First-principles data

Crystal  Case  Theory  Remark  Built-in potential difference at zero D field (electron SBH, top minus bottom) [V]
(001)-oriented polar orthorhombic Hf0.5Zr0.5O2 (space group Pca2_1) between short-circuited (110)-oriented molybdenum electrodes  8 cation planes thick, ordered alloy, bcc Mo strained to fit the film, abrupt single-domain model, polarization counted from cubic fluorite, with W in place of all the outermost cations and 1 O added for each outermost cation at its top interface  PBEsol on r²SCAN+rVV10 geometries  not checked against measurements; such voltages were far off in lab checks, mostly with the wrong sign  0.27
tetragonal PbTiO3(001) film (space group P4mm) between two short-circuited SrO-terminated SrRuO3(001) electrodes  17 cation planes thick, ending in TiO2, cubic perovskite SrRuO3 strained to fit the film, abrupt single-domain model, with Hf in place of all the outermost cations at its top interface  RPBE on r²SCAN+rVV10 geometries  not checked against measurements; sensitive to spin; a band edge is near the Fermi level in r2SCAN+rVV10, so carriers may spill into the film; carriers spilled into the film in r2SCAN+rVV10, so barriers and fields reflect a pinned band edge, not the interface; such voltages were far off in lab checks, mostly with the wrong sign  -0.16
a shorted capacitor of polar (Pca21) Hf0.5Zr0.5O2 (001) between W(110) electrodes  8 cation planes thick, ordered alloy, bcc W strained to fit the film, abrupt single-domain model, polarization counted from cubic fluorite, with 1/2 O added and 1/2 H added for each outermost cation at its top interface  RPBE on r²SCAN+rVV10 geometries  not checked against measurements; such voltages were far off in lab checks, mostly with the wrong sign  -0.06
(111)-oriented polar orthorhombic Hf0.5Zr0.5O2 (space group Pca2_1) between short-circuited (0001)-oriented ruthenium electrodes  6 cation planes thick, ordered alloy, hcp Ru strained to fit the film, abrupt single-domain model, polarization counted from cubic fluorite, with 1/2 H added for each outermost cation at its top interface  PBEsol on r²SCAN+rVV10 geometries  not checked against measurements; such voltages were far off in lab checks, mostly with the wrong sign  -0.03